At the PET-OMat-S (machine-learned potential) level, Mg₂Zn₃S₃Te₂ (space group R3m, no. 160) shows a polycrystalline shear modulus in the Voigt-Reuss-Hill approximation of 18.93 GPa, a Young's modulus (Voigt–Reuss–Hill average) of 50.43 GPa, a single-crystal elastic constant C11 of 82.61 GPa, a single-crystal elastic constant C12 of 42.06 GPa, a single-crystal elastic constant C13 of 28.64 GPa and a single-crystal elastic constant C33 of 86.76 GPa.